First-principles data

GGA-PBEsol predicts that In substituting for Mg in MgHf2Zr (space group P4mm) (1 in 9) has an electronic DOS in a window of about ±0.4 eV centered on the Fermi energy of 0.874 states/eV per atom.
r²SCAN gives Pt5In2Ga (space group Pbam) an electronic DOS in a window of about ±0.4 eV centered on the Fermi energy of 0.300 states/eV per atom, a polycrystalline shear modulus in the Voigt-Reuss-Hill approximation of 31.26 GPa, an isotropic Young's modulus in the Voigt–Reuss–Hill (VRH) scheme of 88.79 GPa, an energy relative to the composition-weighted average of Pt₅Ga₃ and Pt₅In₃ in their Pbam forms of -8.477 meV/atom, a Poisson's ratio (Hill) of 0.420 and a polycrystalline longitudinal sound velocity of 3.736 km s⁻¹.
SG4 predicts that Ge substituting for Si in A15 Nb3Si (space group Pm-3n) (1 in 8) has an electronic DOS in a window of about ±0.4 eV centered on the Fermi energy of 1.083 states/eV per atom.
PBEsol+D3 predicts that BaGa3Si (space group I4mm) has an electronic DOS in a window of about ±0.4 eV centered on the Fermi energy of 0.283 states/eV per atom.
BEEF-vdW gives Ni3Au2CuSn6 (space group P-31m) an electronic DOS in a window of about ±0.4 eV centered on the Fermi energy of 0.431 states/eV per atom.
DFT-LDA gives trigonal In₃AuSr₃Ge₂ (space group P31m, No. 157) an electronic DOS in a window of about ±0.4 eV centered on the Fermi energy of 0.268 states/eV per atom.
HSE gives NiPdPt6Ge4 (space group Pm) an electronic DOS in a window of about ±0.4 eV centered on the Fermi energy of 0.153 states/eV per atom and an energy relative to the composition-weighted average of PdPt₃Ge₂ and NiPt₃Ge₂ in their Pmc21 forms of 2.696 meV/atom.
r²SCAN gives substitutional nickel on the platinum site in cubic Cu₃Pt (space group Pm3̄m, No. 221) (substituted fraction x = 1/8) an electronic DOS in a window of about ±0.4 eV centered on the Fermi energy of 0.514 states/eV per atom.
HSE12s predicts that a neutral missing copper atom (site 2 of 3) in monoclinic Cu₂Ag (space group C2/m, No. 12) (36-atom supercell) has an electronic DOS in a window of about ±0.4 eV centered on the Fermi energy of 0.234 states/eV per atom.
vdW-DF3-opt2 predicts that neutral interstitial boron in tetragonal AgPt₈ (space group I4/mmm, No. 139) (27-atom supercell) has an electronic DOS in a window of about ±0.4 eV centered on the Fermi energy of 1.036 states/eV per atom.
HSE predicts that trigonal AlInNSb (space group P3m1, No. 156) has an electronic DOS in a window of about ±0.4 eV centered on the Fermi energy of 0.149 states/eV per atom.
r²SCAN predicts that substitutional europium on the lanthanum site in low-temperature orthorhombic NiLa₂O₄ (12.5% Eu substitution) has an electronic DOS in a window of about ±0.4 eV centered on the Fermi energy of 0.145 states/eV per atom, a degree of spin polarisation around EF of 99.90 %, a net magnetic moment of the simulation cell (spin only) of 14 μB and a maximum atom-resolved spin moment of 6.472 μB.
r²SCAN gives substitutional potassium on the strontium site in rhombohedral Al₉Y₂Sr (space group R3̄m, No. 166) (substituted fraction x = 1/4) an electronic DOS in a window of about ±0.4 eV centered on the Fermi energy of 0.409 states/eV per atom.
GGA-PBEsol predicts that tetragonal Mg₄HgSn₃S₆Te₂ (space group I4mm, No. 107) has an electronic DOS in a window of about ±0.4 eV centered on the Fermi energy of 0.132 states/eV per atom.
GGA-PBEsol gives substitutional phosphorus on the carbon site in trigonal Mo₃Nb₃CN₅ (space group P3m1, No. 156) (substituted fraction x = 1/4) an electronic DOS in a window of about ±0.4 eV centered on the Fermi energy of 0.440 states/eV per atom.
GGA-PBEsol predicts that substitutional cobalt on the copper site (next to 1 Cu and 11 Pd) in monoclinic Cu₃Pd₈ (space group C2/m, No. 12) (substituted fraction x = 1/9) has an electronic DOS in a window of about ±0.4 eV centered on the Fermi energy of 1.253 states/eV per atom, a degree of spin polarisation around EF of -13.36 %, a net magnetic moment of the simulation cell (spin only) of 5.347 μB and a maximum atom-resolved spin moment of 2.165 μB.
rVV10 gives substitutional arsenic on the selenium site in trigonal CoSe (space group P3̄m1, No. 164) (substituted fraction x = 1/18) an electronic DOS in a window of about ±0.4 eV centered on the Fermi energy of 1.060 states/eV per atom.
TM predicts that a neutral Ga vacancy (site 2 of 2) in Sc9Ga3O2 (space group P-3m1) (28-atom cell) has an electronic DOS in a window of about ±0.4 eV centered on the Fermi energy of 0.945 states/eV per atom.
r²SCAN predicts that substitutional tungsten on the titanium site (next to 8 Ti and 4 Zn) in tetragonal ZnAuTi₄ (space group P4/mmm, No. 123) (substituted fraction x = 1/16) has an electronic DOS in a window of about ±0.4 eV centered on the Fermi energy of 0.749 states/eV per atom.
vdW-DF2 gives substitutional sulfur on the nitrogen site in hexagonal K₃N (space group P6₃/mcm, No. 193) (substituted fraction x = 1/6) an electronic DOS in a window of about ±0.4 eV centered on the Fermi energy of 0.799 states/eV per atom.
mBEEF gives tetragonal Rh₂BaB₂ (space group I4/mmm, No. 139) an electronic DOS in a window of about ±0.4 eV centered on the Fermi energy of 0.257 states/eV per atom.
r²SCAN predicts that orthorhombic Ga₂Ni₂Sr (space group Cmme, No. 67) has an electronic DOS in a window of about ±0.4 eV centered on the Fermi energy of 0.585 states/eV per atom.
MS-PBEl predicts that substitutional selenium on the tellurium site in hexagonal Sc₃As₂Te (space group P6₃/mmc, No. 194) (substituted fraction x = 1/8) has an electronic DOS in a window of about ±0.4 eV centered on the Fermi energy of 0.285 states/eV per atom.
GGA-PBEsol predicts that As substituting for Te in HfSnS2Te2 (space group Imma) (1 in 8) has an electronic DOS in a window of about ±0.4 eV centered on the Fermi energy of 0.319 states/eV per atom.